First-principles data

Formula; Symmetry; System; Method; Remark; Result
hexagonal PtNi7; P-6m2; +1.5% strain applied along the [11-20] axis; HSE06; doubtful: the cell isn't fully relaxed; calculated electronic band gap 0.0 eV
cubic PtN2; Pa-3; biaxially strained by +1.6% in the (001) plane; r2SCAN; -; "m_h* (harmonic average over directions) 0.226 mₑ; strain energy per atom 11.76 meV atom⁻¹; mean in-plane normal stress in the tension-positive convention 12.08 GPa"
orthorhombic Cu2SiS2Te; Imm2; -; PBEsol; -; atomic volume 20 Å3/atom
orthorhombic Rh2ZnPdBi8; Pmmm; -; r2SCAN; -; atomic volume 26 Å3/atom